DFT results

We ran SevenNet-l3i5 (machine-learned potential) on TiMo5Ir2 in P-4m2 and found that its formation energy is -0.28 eV per atom.

We ran PET-OMat-S (machine-learned potential) on Rh2ZnPtBi8 in I4/mmm (remark: without LO-TO splitting) and found that its highest zone-center phonon frequency is 122 cm⁻¹.

When Ti2GaC in R3m (+2% uniaxial strain along [1-100]) is calculated with DFT (LDA), the density of states within about 0.2 eV of the Fermi level is 0.340 states/eV per atom and the mean Fermi velocity is 4.282 10⁵ m/s.

We ran DFT-PBEsol on Ba3MgTa2S9 in P-3m1 (remark: doubtful: the gap is so narrow that the bands may be inverted) and found that its mean electron effective mass is 0.22 electron masses.

We ran DFT-PBEsol on TaHg5 in P4/mmm and found that its formation energy is 0.20 eV per atom.

We ran rVV10 on C26H16 in P-1 (at 0.5 GPa) and found that its lowest optical phonon at the zone centre (negative if imaginary) is 51.60 cm⁻¹.

We ran DFT-r2SCAN on Co6VSi4 in P-6m2 (remark: doubtful) and found that its net magnetic moment is 0.28 μB per atom.

When CsCuSe in P6_3/mmc (on the lattice of TlCuSe) is calculated with DFT-PBEsol, the elastic constant C13 is 64.28 GPa, the elastic constant C33 is 103.7 GPa, the elastic constant C44 is 45.57 GPa, the longitudinal speed of sound in a polycrystal is 4.428 km/s, the transverse speed of sound in a polycrystal is 2.296 km/s and the elastic Debye temperature is 270.1 K.

When β-molybdenum monoboride in Cmcm (+0.5% biaxial strain in the (100) plane) is calculated with DFT-PBEsol, the density of states within about 0.2 eV of the Fermi level is 0.454 states/eV per atom, the mean Fermi velocity is 5.737 10⁵ m/s, the energy relative to the unstrained cell is 0.977 meV/atom and the mean in-plane stress, positive in tension is 3.035 GPa.

We ran DFT-PBEsol on GaBAs2 in P-4m2 and found that its volume is 17.8 Å³ per atom.

We ran AM05 on CoPt2 in Immm (spins 90° spiral) and found that its net magnetic moment is 0.00 μB per atom.

We ran PET-OMat-S (machine-learned potential) on ordered Sc1.5In0.5N in P6_3/mmc and found that its formation energy is -1.49 eV per atom.

We ran r2SCAN+SOC on HfMo6P4 in P-6m2 (at 3 GPa) and found that its density of states within about 0.4 eV of the Fermi level is 0.616 states/eV per atom.

When TiCu7 in Fm-3m is calculated with DFT-PBEsol, the density of states within about 0.2 eV of the Fermi level is 0.721 states/eV per atom, the spin polarisation near the Fermi level is 52.01 % and the largest spin moment on one atom is 0.404 μB.

When Sc3Co2Zn in P4/mmm is calculated with PBEsol+SOC, the density of states within about 0.2 eV of the Fermi level is 0.606 states/eV per atom and the largest spin moment on one atom is 0.016 μB.

We ran DFT-PBEsol on CoPtAl2 in P1 and found that its formation energy is -0.72 eV per atom.

When Ta3C in Cmcm is calculated with DFT-r2SCAN, the density of states within about 0.2 eV of the Fermi level is 0.425 states/eV per atom.

We ran GW (G0W0@HSE06) on Mg2HgZnTe4 in Cm and found that its theoretical band gap is 2.23 eV.

We ran PBEsol+DMFT on FeIr4In3 in P4/mmm (+1.2% biaxial strain in the (001) plane) and found that its largest lasting moment of a d shell in the paramagnet is 2.894 μB and its largest instantaneous moment of a d shell is 3.036 μB.

When LaLuO3 in P2/c is calculated with DFT-PBEsol, the mean electron effective mass is 1.71 electron masses.

We ran r2SCAN+D3(BJ) on C3Te8 in P-1 and found that its formation energy is 0.54 eV per atom.

We ran DFT-HSE06 on Ba3MnSb2O6 in P-3m1 and found that its net magnetic moment is 0.36 μB per atom.

We ran DFT-PBEsol on AgZnIn2 in R-3m and found that its density of states within about 0.2 eV of the Fermi level is 0.321 states/eV per atom.

We ran SevenNet-0 (machine-learned potential) on Zn3CdIr4Rh4Al4 in P-43m and found that its volume is 14.2 Å³ per atom.

We ran DFT-PBEsol on Cd2Hg2SeTe3 in P3m1 and found that its formation energy is -0.28 eV per atom.

We ran DFT-PBEsol on LaHO2 in P2_1/m (on the lattice of TbHO2) (remark: doubtful) and found that its mean electron effective mass is 2.85 electron masses.

When Sr2ZnO2I2 in C2/m is calculated with DFT (LDA) (remark: doubtful), the hole mass (harmonic mean over directions) is 0.717 m_e.

When Zr2Ag2Mg3Sn in Fmmm is calculated with rMS-RPBEl (remark: doubtful: it includes the strain energy of another functional's geometry), the formation energy is -0.19 eV per atom.

When PtCu6 in R-3 is calculated with DFT-PBEsol, the lowest optical phonon at the zone centre (negative if imaginary) is 118.8 cm⁻¹.

We ran PET-OMat-S (machine-learned potential) on RhPdIn2 in P4/mmm (started as P4/mmm (form 1)) and found that its volume is 17.5 Å³ per atom.

When Lu5Cu4Al in P4/mmm is calculated with DFT-r2SCAN, the elastic constant C33 is 123.1 GPa, the elastic constant C44 is 53.38 GPa, the Poisson's ratio (Hill average) is 0.276, the longitudinal speed of sound in a polycrystal is 3.781 km/s, the transverse speed of sound in a polycrystal is 2.102 km/s and the elastic Debye temperature is 258.7 K.

We ran RPA@r2SCAN on Sr2HgSn in P4/mmm (P4/mmm order with 33% unlike pairs) and found that its energy relative to the Fm-3m order is 102.0 meV/atom.